Simulation summary

V_O with added F near the a-HfO₂/a-Al₂O₃ interface, depth in a-Al₂O₃ = 1.9 Å, relative to interface 1 / r²SCAN (remark: one site in one model; a lower structure may be missing; not checked against measurements) / binding energy relative to interstitial F 5.5 Å into amorphous Al₂O₃, bound positive, Fermi level at the amorphous HfO₂ valence band edge: 2.20 eV / binding energy (positive if bound) relative to interstitial F 5.5 Å into the amorphous Al₂O₃, Fermi level at mid-gap of amorphous HfO₂: 2.20 eV